Within harmonic transition-state theory on rev-vdW-DF2, the reaction Ni(PF3)* → Ni* + PF3* on Ni-terminated δ-Ni2Si(100) (axes b < a < c) precovered with 1.9 PF3 per nm² (1.05 nm² cell) (remark: this method missed its lab check on clean surfaces' barriers) is found to have a log10 of the forward rate constant in s⁻¹ (200 °C) of 3.5, a log10 of the forward rate constant in s⁻¹ (300 °C) of 5.1, a log10 of the forward rate constant in s⁻¹ (400 °C) of 6.2 and a log10 of the backward rate constant in s⁻¹ (300 °C, per site at unit coverages) of 5.4.
the AlCl2I* → AlCl2* + I* step on the (001) face of Al/Cu-terminated η2-CuAl, indexed with b < c < a was studied in harmonic transition-state theory on r²SCAN+rVV10//rev-vdW-DF2 (remark: the same calculation in rev-vdW-DF2 missed its lab check on barriers), where its log10 of the forward rate constant in s⁻¹ (200 °C) equals 8.3, its log10 of the forward rate constant in s⁻¹ (300 °C) equals 9.1, its log10 of the forward rate constant in s⁻¹ (400 °C) equals 9.7, its log10 of the backward rate constant in s⁻¹ (300 °C, per site at unit coverages) equals 9.5 and its log10 of the reaction probability per collision from the gas (300 °C) equals 0.0.
CH$_{3}$OH* → CH$_{3}$* + OH* on PF$_{3}$-precovered Ru(0001) (2.9 PF$_{3}$/nm²) (1.02 nm² cell) was studied in harmonic transition-state theory on optB88-vdW//rev-vdW-DF2 (remark: the same calculation in rev-vdW-DF2 missed its lab check on clean surfaces' barriers; the program warned about an electronic state), where its log10 of the forward rate constant in s⁻¹ (200 °C) equals -3.0, its log10 of the forward rate constant in s⁻¹ (300 °C) equals -0.1, its log10 of the forward rate constant in s⁻¹ (400 °C) equals 2.0, its log10 of the backward rate constant in s⁻¹ (300 °C, per site at unit coverages) equals -6.5 and its log10 of the reaction probability per collision from the gas (300 °C, if the layer doesn't block it) equals -8.1.
the surface reaction NH$_{3}$* + I* → NH$_{2}$* + HI* on an Mo/Si-terminated tetragonal MoSi$_{2}$(110) slab was studied in harmonic transition-state theory on RPBE//rev-vdW-DF2, where its log10 of the forward rate constant in s⁻¹ (200 °C, per site at unit coverages) equals -5.9, its log10 of the forward rate constant in s⁻¹ (300 °C, per site at unit coverages) equals -2.8, its log10 of the forward rate constant in s⁻¹ (400 °C, per site at unit coverages) equals -0.6 and its log10 of the backward rate constant in s⁻¹ (300 °C, per site at unit coverages) equals 9.0.
cleavage of Ni(CH$_{2}$CHCH$_{2}$)$_{2}$* into Ni(CH$_{2}$CHCH$_{2}$)(CH$_{2}$CHCH)* + H* on a NiSi$_{2}$(111) slab terminated by Si and pre-covered by 5.2 CH$_{2}$CHCH$_{2}$ per nm² (1.15 nm² cell) was studied in harmonic transition-state theory on rev-vdW-DF2 (remark: this method missed its lab check on clean surfaces' barriers; the surface itself rearranges; it may split as it lands; the layer has a lower arrangement that the search missed; the layer rearranges into a higher form than its reference, and a lower one may exist; the search may have missed a lower arrangement of the layer; may be too fast, as any rise to the separated fragments isn't counted), where its log10 of the forward rate constant in s⁻¹ (200 °C) equals -7.8, its log10 of the forward rate constant in s⁻¹ (300 °C) equals -4.7 and its log10 of the forward rate constant in s⁻¹ (400 °C) equals -2.5.
the reaction CH3C(O)CHC(CH2)O* → CH3C(O)CHCCH2* + O* on Si-terminated IrSi(011) (axes b < a < c) precovered with 2.5 OH per nm² (1.57 nm² cell) was studied in harmonic transition-state theory on r²SCAN+rVV10//rev-vdW-DF2 (remark: the same calculation in rev-vdW-DF2 missed its lab check on clean surfaces' barriers), where its log10 of the forward rate constant in s⁻¹ (200 °C) equals -0.5, its log10 of the forward rate constant in s⁻¹ (300 °C) equals 2.1, its log10 of the forward rate constant in s⁻¹ (400 °C) equals 3.9 and its log10 of the backward rate constant in s⁻¹ (300 °C, per site at unit coverages) equals 6.5.
Within harmonic transition-state theory on r²SCAN+rVV10//rev-vdW-DF2, dissociation of adsorbed SiHBr into SiBr* and H* on Si-terminated Mo$_{5}$Si$_{3}$(110) (remark: the same calculation in rev-vdW-DF2 missed its lab check on barriers) is found to have a log10 of the forward rate constant in s⁻¹ (200 °C) of 8.3, a log10 of the forward rate constant in s⁻¹ (300 °C) of 9.1, a log10 of the forward rate constant in s⁻¹ (400 °C) of 9.6 and a log10 of the backward rate constant in s⁻¹ (300 °C, per site at unit coverages) of 6.5.
Within harmonic transition-state theory on rev-vdW-DF2, decomposition of adsorbed CH$_{3}$CO to adsorbed CH$_{3}$ and adsorbed CO on the Rh(100) surface (remark: this method missed its lab check on barriers) is found to have a log10 of the forward rate constant in s⁻¹ (200 °C) of 2.4, a log10 of the forward rate constant in s⁻¹ (300 °C) of 4.4, a log10 of the forward rate constant in s⁻¹ (400 °C) of 5.7 and a log10 of the backward rate constant in s⁻¹ (300 °C, per site at unit coverages) of 0.8.
Within harmonic transition-state theory on rev-vdW-DF2, scission of Ti(CH$_{3}$)Cl$_{3}$* into TiCl$_{3}$* and CH$_{3}$* on Si-terminated TiSi$_{2}$ (111) in the C54 structure, precovered with 10.3 Cl atoms per nm² (1.36 nm² cell) (remark: this method missed its lab check on clean surfaces' barriers; the surface itself rearranges; the layer rearranges into a lower form than its reference; it may split as it lands; the layer has a lower arrangement that the search missed; counts from the reactant's rearranged layer; may include a further rebuilding of the surface; may be too fast, as any rise to the separated fragments isn't counted) is found to have a log10 of the forward rate constant in s⁻¹ (200 °C) of -2.1, a log10 of the forward rate constant in s⁻¹ (300 °C) of 0.4 and a log10 of the forward rate constant in s⁻¹ (400 °C) of 2.1.
Within harmonic transition-state theory on rev-vdW-DF2, CH$_{3}$CH(CH$_{3}$)OH(ad) → CH$_{3}$C(CH$_{3}$)OH(ad) + H(ad) on EtCp/Ir(111) (EtCp precoverage 1.9 × 10¹⁴ cm⁻²) (1.61 nm² cell) (remark: this method missed its lab check on clean surfaces' barriers; may be too fast, as any rise to the separated fragments isn't counted) is found to have a log10 of the forward rate constant in s⁻¹ (200 °C) of 5.7, a log10 of the forward rate constant in s⁻¹ (300 °C) of 6.9 and a log10 of the forward rate constant in s⁻¹ (400 °C) of 7.8.
the reaction AlCl3* → AlCl2* + Cl* on Al-terminated RuAl(100) precovered with 1.9 chd per nm² (1.61 nm² cell, chd: 1,3-cyclohexadiene) was studied in harmonic transition-state theory on r²SCAN+rVV10//rev-vdW-DF2 (remark: the same calculation in rev-vdW-DF2 missed its lab check on clean surfaces' barriers; the saddle has no imaginary mode on a rigid slab; may be too fast, as any rise to the separated fragments isn't counted), where its log10 of the forward rate constant in s⁻¹ (200 °C) equals 5.1, its log10 of the forward rate constant in s⁻¹ (300 °C) equals 6.5, its log10 of the forward rate constant in s⁻¹ (400 °C) equals 7.4 and its log10 of the reaction probability per collision from the gas (300 °C, if the layer doesn't block it) equals 0.0.
Within harmonic transition-state theory on rev-vdW-DF2, the reaction Al(CH3)2Cl* → Al(CH3)2* + Cl* on Al-terminated D023-ZrAl3(110) (remark: this method missed its lab check on barriers) is found to have a log10 of the forward rate constant in s⁻¹ (200 °C) of 11.6, a log10 of the forward rate constant in s⁻¹ (300 °C) of 11.8, a log10 of the forward rate constant in s⁻¹ (400 °C) of 11.9, a log10 of the backward rate constant in s⁻¹ (300 °C, per site at unit coverages) of 11.5 and a log10 of the reaction probability per collision from the gas (300 °C) of 0.0.
Within harmonic transition-state theory on rev-vdW-DF2, the bond-breaking step CH$_{3}$OH* → CH$_{3}$O* + hydrogen adatom on molybdenum (321) with a preadsorbed (CH$_{3}$)$_{3}$CN density of 3.0 nm⁻² (1.67 nm² cell) (remark: this method missed its lab check on clean surfaces' barriers; the layer has a lower arrangement that the search missed; the search may have missed a lower arrangement of the layer) is found to have a log10 of the forward rate constant in s⁻¹ (200 °C) of 11.7, a log10 of the forward rate constant in s⁻¹ (300 °C) of 12.0, a log10 of the forward rate constant in s⁻¹ (400 °C) of 12.2 and a log10 of the backward rate constant in s⁻¹ (300 °C, per site at unit coverages) of -4.5.
the reaction Si3H8* + F* → SiH3SiH2SiH2* + HF* on Si-terminated PtSi(011) (axes b < a < c) precovered with 5.1 F per nm² (1.58 nm² cell) was studied in harmonic transition-state theory on rev-vdW-DF2 (remark: this method missed its lab check on clean surfaces' barriers; it may split as it lands; the surface itself rearranges), where its log10 of the forward rate constant in s⁻¹ (200 °C, per site at unit coverages) equals -7.7, its log10 of the forward rate constant in s⁻¹ (300 °C, per site at unit coverages) equals -4.1 and its log10 of the forward rate constant in s⁻¹ (400 °C, per site at unit coverages) equals -1.6.
the reaction Ni(dmap)2* → Ni(dmap)* + dmap* on Ni/Si-terminated NiSi(111) precovered with 3.9 I per nm² (1.54 nm² cell, dmap: 1-dimethylamino-2-propoxide) was studied in harmonic transition-state theory on optB88-vdW//rev-vdW-DF2 (remark: the same calculation in rev-vdW-DF2 missed its lab check on clean surfaces' barriers; may be too fast, as any rise to the separated fragments isn't counted), where its log10 of the forward rate constant in s⁻¹ (200 °C) equals 8.8, its log10 of the forward rate constant in s⁻¹ (300 °C) equals 9.5 and its log10 of the forward rate constant in s⁻¹ (400 °C) equals 10.0.
the reaction AlI3* → AlI2* + I* on Al/Rh-terminated RhAl(110) precovered with 11.9 F per nm² (1.01 nm² cell) was studied in harmonic transition-state theory on RPBE//rev-vdW-DF2 (remark: the surface itself rearranges; the layer rearranges into a lower form than its reference; an adsorbed state may be short-lived; it may split as it lands; the layer has a lower arrangement that the search missed; the saddle has no imaginary mode on a rigid slab; counts from the reactant's rearranged layer; may include a further rebuilding of the surface; may be too fast, as any rise to the separated fragments isn't counted), where its log10 of the forward rate constant in s⁻¹ (200 °C) equals 11.4, its log10 of the forward rate constant in s⁻¹ (300 °C) equals 11.6 and its log10 of the forward rate constant in s⁻¹ (400 °C) equals 11.7.
Within harmonic transition-state theory on r²SCAN+rVV10//rev-vdW-DF2, CHNHC(ads) → CHNC(ads) + H(ads) on CoSi$_{2}$(110) with mixed Co/Si termination (remark: the same calculation in rev-vdW-DF2 missed its lab check on barriers) is found to have a log10 of the forward rate constant in s⁻¹ (200 °C) of 7.7, a log10 of the forward rate constant in s⁻¹ (300 °C) of 8.7, a log10 of the forward rate constant in s⁻¹ (400 °C) of 9.4 and a log10 of the backward rate constant in s⁻¹ (300 °C, per site at unit coverages) of 7.9.
the Pt(111) surface reaction cyclo[CH$_{2}$CH$_{2}$CH$_{2}$CHCHCH]* → 1,3-cyclohexadiene* + H* (chd: 1,3-cyclohexadiene) was studied in harmonic transition-state theory on optB88-vdW//rev-vdW-DF2 (remark: the same calculation in rev-vdW-DF2 missed its lab check on barriers), where its log10 of the forward rate constant in s⁻¹ (200 °C) equals 4.5, its log10 of the forward rate constant in s⁻¹ (300 °C) equals 6.1, its log10 of the forward rate constant in s⁻¹ (400 °C) equals 7.2 and its log10 of the backward rate constant in s⁻¹ (300 °C, per site at unit coverages) equals 4.6.
the reaction Ta(CH3)3Cl2* → Ta(CH2)(CH3)2Cl2* + H* on Al-terminated Al3Ta(110) precovered with 7.2 Cl per nm² (1.4 nm² cell) was studied in harmonic transition-state theory on optB88-vdW//rev-vdW-DF2 (remark: the same calculation in rev-vdW-DF2 missed its lab check on clean surfaces' barriers; the surface itself rearranges; the layer rearranges into a lower form than its reference; the layer has a lower arrangement that the search missed; counts from the reactant's rearranged layer; may include a further rebuilding of the surface; a lower path may have been missed; may be too fast, as any rise to the separated fragments isn't counted), where its log10 of the forward rate constant in s⁻¹ (200 °C) equals -3.7, its log10 of the forward rate constant in s⁻¹ (300 °C) equals -0.8 and its log10 of the forward rate constant in s⁻¹ (400 °C) equals 1.3.
Within harmonic transition-state theory on RPBE//rev-vdW-DF2, SiClN(C(CH$_{3}$)(NCH$_{3}$))(CH$_{3}$)* → SiN(C(CH$_{3}$)(NCH$_{3}$))(CH$_{3}$)* + Cl* over ScSi(010), Sc/Si termination, axes c < a < b (remark: no saddle was found on the path) is found to have a log10 of the forward rate constant in s⁻¹ (200 °C) of 12.9, a log10 of the forward rate constant in s⁻¹ (300 °C) of 13.0, a log10 of the forward rate constant in s⁻¹ (400 °C) of 13.1 and a log10 of the backward rate constant in s⁻¹ (300 °C, per site at unit coverages) of 0.8.
the reaction TiCpCl* → TiCl* + (Cp)* on Si/Ti-terminated Ti5Si3(0001) was studied in harmonic transition-state theory on r²SCAN+rVV10//rev-vdW-DF2 (remark: the same calculation in rev-vdW-DF2 missed its lab check on barriers; run without spin, with rev-vdW-DF2's change with spin added; the program warned about an electronic state; the saddle has no imaginary mode on a rigid slab), where its log10 of the forward rate constant in s⁻¹ (200 °C) equals 4.3, its log10 of the forward rate constant in s⁻¹ (300 °C) equals 5.9, its log10 of the forward rate constant in s⁻¹ (400 °C) equals 7.0 and its log10 of the backward rate constant in s⁻¹ (300 °C, per site at unit coverages) equals 9.6.
Within harmonic transition-state theory on RPBE//rev-vdW-DF2, the CHNH$_{2}$* → CHNH* + H* step on a θ-CuAl$_{2}$(101) slab with mixed Al/Cu termination is found to have a log10 of the forward rate constant in s⁻¹ (200 °C) of 3.7, a log10 of the forward rate constant in s⁻¹ (300 °C) of 5.4, a log10 of the forward rate constant in s⁻¹ (400 °C) of 6.6 and a log10 of the backward rate constant in s⁻¹ (300 °C, per site at unit coverages) of 2.5.
the reaction NiCp(NO)* → Ni(cyclo[CCHCHCHCH])(NO)* + H* on Al-terminated Ni2Al3(10-11) was studied in harmonic transition-state theory on r²SCAN+rVV10//rev-vdW-DF2 (remark: the same calculation in rev-vdW-DF2 missed its lab check on barriers; it probably has a faster way to split; only an estimate, as no saddle converged; further bonds break past the saddle), where its log10 of the forward rate constant in s⁻¹ (200 °C) equals 10.5, its log10 of the forward rate constant in s⁻¹ (300 °C) equals 11.0, its log10 of the forward rate constant in s⁻¹ (400 °C) equals 11.4, its log10 of the backward rate constant in s⁻¹ (300 °C, per site at unit coverages) equals 9.8 and its log10 of the reaction probability per collision from the gas (300 °C) equals 0.0.
the reaction Al(CH3)(Cp)* → Al(CH3)* + (Cp)* on Al-terminated NiAl(100) was studied in harmonic transition-state theory on optB88-vdW//rev-vdW-DF2 (remark: the same calculation in rev-vdW-DF2 missed its lab check on barriers; an adsorbate's ring lies on the surface, and has nearly left its metal; no saddle, as the path falls straight to the products), where its log10 of the forward rate constant in s⁻¹ (200 °C) equals 11.2, its log10 of the forward rate constant in s⁻¹ (300 °C) equals 11.6 and its log10 of the forward rate constant in s⁻¹ (400 °C) equals 11.9.